HSE06 gives Mn4P3 (space group C2/m, #12) (P = 3 GPa) a net magnetization of 1.7 μB per atom.

HLE17 predicts that MnGeO3 (space group Cmcm) (remark: not the ground state) has a net magnetization of 1.0 μB per atom.

TM predicts that Hf2Fe2In (space group P4/mbm) (on the lattice of Ti2Fe2In) has a net magnetization of 0.5 μB per atom.

PBEsol gives MnGe4Se5 (space group Immm, #71) a net magnetization of 0.5 μB per atom.

r2SCAN predicts that Fe3N2 (space group R-3c) (spins 120° order) has a net magnetization of 0.0 μB per atom.

HSE06 predicts that AmI2 (space group P21/c, #14) has a net magnetization of 2.3 μB per atom.

HSE06 predicts that MnFe5CoGe (space group P2/m, #10) (P2/m configuration, 32% heteroatomic pairs) has a net magnetization of 2.3 μB per atom.

HSE06 predicts that ReSnS2Se2 (space group P-3m1, #164) has a net magnetization of 0.5 μB per atom.

PBEsol predicts that NpNi2Ge2 (space group I4/mmm, #139) has a net magnetization of 0.0 μB per atom.

r2SCAN predicts that Mo4Rh8Co3Ni (space group Cm, #8) (+2% biaxial strain parallel to (010), zero out-of-plane strain) has a net magnetization of 0.3 μB per atom.

BEEF-vdW gives Cs2MoOBr5 (space group I4mm, #107) a net magnetization of 0.1 μB per atom.

MS-PBEl predicts that Ba3RuO5 (space group Immm, #71) has a net magnetization of 0.1 μB per atom.

MS-PBEl predicts that Cs2LiCrBr6 (space group P-3m1, #164) (UUD spin structure) has a net magnetization of 0.1 μB per atom.

r2SCAN predicts that CrPt2Cd (space group P4/mmm, #123) (uniaxially strained by +2.4% along [110]) has a net magnetization of 0.0 μB per atom.

LDA+SOC predicts that MnAu6Li (space group C2/m, #12) has a net magnetization of 0.5 μB per atom.

r2SCAN predicts that CoGeF4 (space group C2/c, #15) (P = 3 GPa) has a net magnetization of 0.5 μB per atom.

PBEsol gives CaCr7O12 (space group Im-3, #204) a net magnetization of 1.0 μB per atom.

WC gives FeCo2Al4 (space group I4/mmm, #139) a net magnetization of 0.0 μB per atom.

rVV10 gives TiV3Te8 (space group R-3m, #166) (UUD spin structure) a net magnetization of 0.1 μB per atom.

LDA gives Fe3Pt2 (space group P-3m1, #164) (lattice parameters set to Fe3Ni2 values) a net magnetization of 1.7 μB per atom.

PBEsol gives ScPtCo2 (space group P4/mmm, #123) (parallel spin alignment) a net magnetization of 0.7 μB per atom.

r2SCAN gives ordered CrBr3.5Cl0.5 (space group Cm, #8) a net magnetization of 0.4 μB per atom.

PBEsol gives Gd2Pd6In (space group P-3m1) (+0.75% uniaxial strain along [0001]) a net magnetization of 1.6 μB per atom.

r²SCAN+rVV10 predicts that V2Sn2S7Se (space group P3m1) (on the lattice of Nb2Sn2S7Se) has a net magnetization of 0.2 μB per atom.

AM05 gives Fe5Sn (space group P4/mmm) a net magnetization of 2.0 μB per atom.

r2SCAN gives Ba2NiP2 (space group I4/mmm, #139) (P = 2 GPa) a net magnetization of 0.4 μB per atom.

LDA (VWN) predicts that Cr2ZrTiN4 (space group C2/m, #12) (parallel spin alignment) has a net magnetization of 0.5 μB per atom.

r2SCAN predicts that MnFe5GeGa (space group Amm2, #38) (uniaxially strained by +1% along [010]) has a net magnetization of 1.8 μB per atom.

HSE06 predicts that MnCo4Ge6 (space group I-42m, #121) has a net magnetization of 0.5 μB per atom.

optB88-vdW gives CuSnO2 (space group C2/m, #12) a net magnetization of 0.0 μB per atom.

SCAN gives CsMnSb (space group P4/nmm, #129) a net magnetization of 0.0 μB per atom.

HSE06 predicts that MnCu5Al (space group P4/mmm, #123) (lattice parameters set to MnAu5Al values) has a net magnetization of 0.0 μB per atom.